Simulation summary

Q: What does DFT (r2SCAN) give for a neutral Pd vacancy (11-fold site) in Pd$_{6}$Sb$_{4}$Sr (#187) (33-atom cell, chemical potentials of the pure elements)?
A: The defect formation enthalpy ΔH$_{f}$ is 0.99 eV.

Task: estimate the PBEsol+DMFT result for vanadium on the Ge site in stannite-type Cu$_{2}$GeTe$_{4}$Zn (1 out of 5).
Answer: highest long-lived on-site d-electron moment in the paramagnetic (PM) phase 2.892 μ_B and max. d-shell μ$_{inst}$ 3.209 μ_B

Q: What does HSE12s give for a neutral O vacancy (next to 1 Fe and 1 Mn) in FeMnO$_{6}$Sr$_{2}$ (#123) (supercell of 40 atoms)?
A: The total spin magnetic moment of the cell is 30 μ_B and the highest spin moment of any atom is 4.119 μ_B.

Q: What does DFT-LDA give for a two-dimensional crystal of Ga$_{3}$In$_{3}$Se$_{4}$Te$_{2}$ (#8) (2-layer-thick film) (remark: doubtful)?
A: The CBM depth below vacuum is 4.35 eV.

Q: What does DFT (r2SCAN) give for a neutral Se vacancy (next to 2 Cr and 1 Mn) in a sheet of CrMnSe$_{4}$ (supercell of 36 atoms)?
A: The geometric thickness (center to center of the outermost atoms) is 3.040 Å, the average displacement of first-nearest-neighbor atoms away from the defect site is 0.222 Å and the maximum displacement of a host atom from its unrelaxed position is 0.223 Å.

Q: What does DFT (r2SCAN) give for Zn on the Ni site (next to 4 Co and 8 Ni) in CoCuNi$_{6}$ (#123) (1 out of 24)?
A: The unit-cell parameter a is 3.509 Å, the c is 6.960 Å, the average distance from the impurity site to the 12 nearest atoms is 2.487 Å and the volumetric strain based on volume per atom is 0.721 %.

Task: estimate the DFT (PBEsol) result for Al$_{2}$CuNi$_{3}$ (#65) (remark: without LO-TO splitting).
Answer: highest optical phonon frequency at Γ 367 cm^-1

Task: estimate the hybrid DFT (HSE06) result for Cl on the F site in scheelite-type BiF$_{4}$Li (1 out of 16).
Answer: calculated largest spacing between adjacent energy levels near the Fermi level 5.962 eV and calculated gap between the highest occupied and lowest unoccupied levels 5.962 eV